Computed values

compound, case, theory, shortest bond from adsorbate F to surface Ir [Å], longest Ir-F bond length within the adsorbate [Å]
IrF6 adsorbed on Ir(111) precovered with 7.8 O per nm², 1.03 nm² cell, rev-vdW-DF2, 2.15, 2.00